When MgZnO₂ (Pmc21) with 6.25% of the Mg sites occupied by Hf (1.3×10²¹ cm⁻³) (ordered alloy, periodically repeated neutral dopants, lattice constants fixed at the undoped r2SCAN values, no SOC) is calculated with LAK on r²SCAN geometries (remark: not checked against measurements), the mean E − E_VBM of the Hf d level in the CB is 6.03 eV, the onset of the Hf d band within the conduction band, measured from the valence band top is 5.68 eV, the energy above the valence band edge of the top of the Hf d level in the conduction band is 7.34 eV, the Hf d-level filling in the conduction band is 0.0 % and the percentage hafnium character of the resonant Hf d level in the conduction band is 52 %.